1. Cu (110), bare, reaction [C6H6N]* + HfCl4 → Cl* + [C6H6N]HfCl3* at a full inhibitor layer of aniline (bound by aniline → C6H6N* + ½ H2; 3.7 per nm²), supercell area of 1.08 nm²: r2SCAN+rVV10 Hf–N distance between the reacting atoms in the transition state 2.09 Å, Hf–Cl distance between the reacting atoms in the transition state 3.53 Å, Cl–Cu distance between the reacting atoms in the transition state 2.37 Å, N–Cu distance between the reacting atoms in the transition state 3.10 Å
2. amorphous HfO2 with 6.7×10¹⁴ OH/cm², reaction [C6H6N]* + HfCp(OMe)3 → OMe* + [C6H6N]Hf(C5H5)(OMe)2 (HfCp(OMe)3 = (cyclopentadienyl)trimethoxohafnium) at a full inhibitor layer of aniline (bound by aniline + OH* → C6H6N* + H2O; 4.2 per nm²), supercell area of 1.19 nm²: r2SCAN+rVV10 (remark: one patch of a glass that a learned potential made) shorter forming-or-breaking Hf-N distance at the TS 2.16 Å, longer reacting Hf-N distance at the transition state 3.06 Å, shorter forming-or-breaking O-Hf distance at the TS 2.11 Å, longer reacting O-Hf distance at the transition state 2.53 Å